Calculated properties

Crystal; Symmetry; Case; Theory; Remark; Result
α-Al2O3; R-3c, rhombohedral; Y–Ga complex (YAl–GaAl), most stable geometry for each charge state; HSE06; not checked against measurements; "lowest eigenvalue of the elastic dipole tensor in charge state 0 (positive for lattice expansion) 18.5 eV; intermediate eigenvalue of the elastic dipole tensor in charge state 0 (positive for lattice expansion) 30.2 eV; elastic dipole tensor, max. principal value (q = 0, > 0 for expansion) 30.2 eV"
ZnO; -; Li–Al complex (LiZn–AlZn), most stable geometry for each charge state; r2SCAN; not checked against measurements; "lowest eigenvalue of the elastic dipole tensor in charge state 0 (positive for lattice expansion) -6.5 eV; intermediate eigenvalue of the elastic dipole tensor in charge state 0 (positive for lattice expansion) -6.2 eV; elastic dipole tensor, max. principal value (q = 0, > 0 for expansion) -6.1 eV"
Ge; -; Sb–vacancy pair (VGe–SbGe), most stable geometry for each charge state; r2SCAN; -; "lowest eigenvalue of the elastic dipole tensor in charge state 0 (positive for lattice expansion) -11.5 eV; intermediate eigenvalue of the elastic dipole tensor in charge state 0 (positive for lattice expansion) -2.3 eV; elastic dipole tensor, max. principal value (q = 0, > 0 for expansion) 2.5 eV"
HfZrO4; Pc; F on O's site next to Y on Hf's site, an ordered alloy, in its lowest form at each charge; HSE06; not checked against measurements; "minimum eigenvalue of the elastic dipole tensor P(q = -2), electron chemical potential at the VBM (positive for a defect that expands the host) 7.3 eV; P2 (principal elastic dipole components ordered P1 ≤ P2 ≤ P3, positive = expansive), q = -2, EF = E_VBM 16.0 eV; largest principal elastic dipole component, q = -2, Fermi level referenced to and set at the VBM (positive sign for lattice dilation) 24.2 eV"
wurtzite AlN; P63mc; Ca on Al's site next to Zn on Al's site, in its lowest form at each charge; r2SCAN; not checked against measurements; "lowest eigenvalue of the elastic dipole tensor in charge state 0 (positive for lattice expansion) 14.8 eV; intermediate eigenvalue of the elastic dipole tensor in charge state 0 (positive for lattice expansion) 22.6 eV; elastic dipole tensor, max. principal value (q = 0, > 0 for expansion) 22.9 eV"
CuAu-I ordered In0.5Ga0.5As; -; interstitial Ca (Ca_{i}), ordered alloy, lowest-energy configuration along the migration path; HSE06; "a rival form or path lies close; not checked against measurements"; "minimum eigenvalue of the elastic dipole tensor P(q = +2), electron chemical potential at the VBM (positive for a defect that expands the host) 7.1 eV; P2 (principal elastic dipole components ordered P1 ≤ P2 ≤ P3, positive = expansive), q = +2, EF = E_VBM 11.7 eV; largest principal elastic dipole component, q = +2, Fermi level referenced to and set at the VBM (positive sign for lattice dilation) 13.5 eV"
cubic Y2O3; Ia-3; interstitial K, in the lowest form on its migration path; r2SCAN; not checked against measurements; "minimum eigenvalue of the elastic dipole tensor P(q = +1), electron chemical potential at the VBM (positive for a defect that expands the host) 12.2 eV; P2 (principal elastic dipole components ordered P1 ≤ P2 ≤ P3, positive = expansive), q = +1, EF = E_VBM 13.1 eV; largest principal elastic dipole component, q = +1, Fermi level referenced to and set at the VBM (positive sign for lattice dilation) 13.1 eV"
cuprite Cu2O; -; Mg–Cl complex (MgCu–ClO), most stable geometry for each charge state; DD-r2SCAN; "the supercell may bias an open shell's anisotropy; not checked against measurements"; "minimum eigenvalue of the elastic dipole tensor P(q = -1), electron chemical potential at the VBM (positive for a defect that expands the host) -9.5 eV; P2 (principal elastic dipole components ordered P1 ≤ P2 ≤ P3, positive = expansive), q = -1, EF = E_VBM -4.8 eV; largest principal elastic dipole component, q = -1, Fermi level referenced to and set at the VBM (positive sign for lattice dilation) -2.2 eV"
monoclinic HfO2; -; F–La complex (F_{i}–La_{Hf}), most stable geometry for each charge state; r2SCAN; not checked against measurements; "minimum eigenvalue of the elastic dipole tensor P(q = -2), electron chemical potential at the VBM (positive for a defect that expands the host) 18.9 eV; P2 (principal elastic dipole components ordered P1 ≤ P2 ≤ P3, positive = expansive), q = -2, EF = E_VBM 22.3 eV; largest principal elastic dipole component, q = -2, Fermi level referenced to and set at the VBM (positive sign for lattice dilation) 29.6 eV"
hexagonal La2O3; P-3m1, trigonal; Ge–Al complex (GeLa–AlLa), most stable geometry for each charge state; DD-r2SCAN; "depends on the cell's size; not checked against measurements"; "minimum eigenvalue of the elastic dipole tensor P(q = -3), electron chemical potential at the VBM (positive for a defect that expands the host) 1.3 eV; P2 (principal elastic dipole components ordered P1 ≤ P2 ≤ P3, positive = expansive), q = -3, EF = E_VBM 10.9 eV; largest principal elastic dipole component, q = -3, Fermi level referenced to and set at the VBM (positive sign for lattice dilation) 11.6 eV"
4H-SiC; P63mc; B on C's site next to Cl on C's site, in its lowest form at each charge; r2SCAN; not checked against measurements; "minimum eigenvalue of the elastic dipole tensor P(q = +1), electron chemical potential at the VBM (positive for a defect that expands the host) 20.0 eV; P2 (principal elastic dipole components ordered P1 ≤ P2 ≤ P3, positive = expansive), q = +1, EF = E_VBM 24.0 eV; largest principal elastic dipole component, q = +1, Fermi level referenced to and set at the VBM (positive sign for lattice dilation) 24.7 eV"
monoclinic ZrO2; -; Sr–C complex (SrZr–CO), most stable geometry for each charge state; HSE06; not checked against measurements; "lowest eigenvalue of the elastic dipole tensor in charge state 0 (positive for lattice expansion) 11.7 eV; intermediate eigenvalue of the elastic dipole tensor in charge state 0 (positive for lattice expansion) 18.4 eV; elastic dipole tensor, max. principal value (q = 0, > 0 for expansion) 21.3 eV"
AlAs; -; Zn dopant on an Al site (ZnAl), most stable geometry for each charge state; HSE06; not checked against measurements; "lowest eigenvalue of the elastic dipole tensor in charge state 0 (positive for lattice expansion) -3.8 eV; intermediate eigenvalue of the elastic dipole tensor in charge state 0 (positive for lattice expansion) 2.5 eV; elastic dipole tensor, max. principal value (q = 0, > 0 for expansion) 2.5 eV"
GaN; -; Fe–Cd complex (FeGa–CdGa), most stable geometry for each charge state; DD-r2SCAN; not checked against measurements; "lowest eigenvalue of the elastic dipole tensor in charge state 0 (positive for lattice expansion) 7.3 eV; intermediate eigenvalue of the elastic dipole tensor in charge state 0 (positive for lattice expansion) 12.8 eV; elastic dipole tensor, max. principal value (q = 0, > 0 for expansion) 13.0 eV"
α-quartz SiO2; P3221, trigonal; Ga–As complex (GaSi–AsSi), most stable geometry for each charge state; DD-r2SCAN; not checked against measurements; "lowest eigenvalue of the elastic dipole tensor in charge state 0 (positive for lattice expansion) -1.4 eV; intermediate eigenvalue of the elastic dipole tensor in charge state 0 (positive for lattice expansion) 1.2 eV; elastic dipole tensor, max. principal value (q = 0, > 0 for expansion) 3.8 eV"
zircon-type HfSiO4; -; H–Al complex (H_{i}–Al_{Si}), most stable geometry for each charge state; HSE06; "the pair may not be bound; not checked against measurements"; "minimum eigenvalue of the elastic dipole tensor P(q = -2), electron chemical potential at the VBM (positive for a defect that expands the host) 6.8 eV; P2 (principal elastic dipole components ordered P1 ≤ P2 ≤ P3, positive = expansive), q = -2, EF = E_VBM 10.8 eV; largest principal elastic dipole component, q = -2, Fermi level referenced to and set at the VBM (positive sign for lattice dilation) 27.3 eV"
Si; -; Te–S complex (TeSi–SSi), most stable geometry for each charge state; DD-r2SCAN; -; "lowest eigenvalue of the elastic dipole tensor in charge state 0 (positive for lattice expansion) 5.1 eV; intermediate eigenvalue of the elastic dipole tensor in charge state 0 (positive for lattice expansion) 5.1 eV; elastic dipole tensor, max. principal value (q = 0, > 0 for expansion) 9.0 eV"
rhombohedral LaAlO3; R-3c, rhombohedral; Si–Mg complex (SiAl–MgAl), most stable geometry for each charge state; HSE06; "rough, as the host's stress is far from linear; the supercell may bias an open shell's anisotropy; not checked against measurements"; "minimum eigenvalue of the elastic dipole tensor P(q = +1), electron chemical potential at the VBM (positive for a defect that expands the host) -2.7 eV; P2 (principal elastic dipole components ordered P1 ≤ P2 ≤ P3, positive = expansive), q = +1, EF = E_VBM 6.2 eV; largest principal elastic dipole component, q = +1, Fermi level referenced to and set at the VBM (positive sign for lattice dilation) 7.8 eV"
β-Ga2O3; -; Cd dopant on a Ga site (CdGa), most stable geometry for each charge state; DD-r2SCAN; "the supercell may bias an open shell's anisotropy; not checked against measurements"; "lowest eigenvalue of the elastic dipole tensor in charge state 0 (positive for lattice expansion) 10.3 eV; intermediate eigenvalue of the elastic dipole tensor in charge state 0 (positive for lattice expansion) 14.0 eV; elastic dipole tensor, max. principal value (q = 0, > 0 for expansion) 15.7 eV"
ZrSiO4; I41/amd, tetragonal; vacancy–P complex (VO–PSi), most stable geometry for each charge state; r2SCAN; "the supercell may bias an open shell's anisotropy; not checked against measurements"; "lowest eigenvalue of the elastic dipole tensor in charge state 0 (positive for lattice expansion) -3.9 eV; intermediate eigenvalue of the elastic dipole tensor in charge state 0 (positive for lattice expansion) -0.7 eV; elastic dipole tensor, max. principal value (q = 0, > 0 for expansion) 1.4 eV"
diamond (C); -; Be–vacancy pair (VC–BeC), most stable geometry for each charge state; HSE06; -; "lowest eigenvalue of the elastic dipole tensor in charge state 0 (positive for lattice expansion) -16.7 eV; intermediate eigenvalue of the elastic dipole tensor in charge state 0 (positive for lattice expansion) 9.1 eV; elastic dipole tensor, max. principal value (q = 0, > 0 for expansion) 9.1 eV"
GaP; -; Ta dopant on a Ga site (TaGa), most stable geometry for each charge state; HSE06; "the spin is unsure; not checked against measurements"; "minimum eigenvalue of the elastic dipole tensor P(q = -1), electron chemical potential at the VBM (positive for a defect that expands the host) 2.4 eV; P2 (principal elastic dipole components ordered P1 ≤ P2 ≤ P3, positive = expansive), q = -1, EF = E_VBM 2.4 eV; largest principal elastic dipole component, q = -1, Fermi level referenced to and set at the VBM (positive sign for lattice dilation) 4.8 eV"
rutile SnO2; P42/mnm; Sb on Sn's site next to Zn on Sn's site, in its lowest form at each charge; r2SCAN; not checked against measurements; "minimum eigenvalue of the elastic dipole tensor P(q = -1), electron chemical potential at the VBM (positive for a defect that expands the host) -3.9 eV; P2 (principal elastic dipole components ordered P1 ≤ P2 ≤ P3, positive = expansive), q = -1, EF = E_VBM -2.0 eV; largest principal elastic dipole component, q = -1, Fermi level referenced to and set at the VBM (positive sign for lattice dilation) -1.6 eV"
cubic BN; -; vacancy–Sn complex (VB–SnB), in the lowest-energy configuration along its migration path; HSE06; not checked against measurements; "minimum eigenvalue of the elastic dipole tensor P(q = -2), electron chemical potential at the VBM (positive for a defect that expands the host) 19.2 eV; P2 (principal elastic dipole components ordered P1 ≤ P2 ≤ P3, positive = expansive), q = -2, EF = E_VBM 48.0 eV; largest principal elastic dipole component, q = -2, Fermi level referenced to and set at the VBM (positive sign for lattice dilation) 59.1 eV"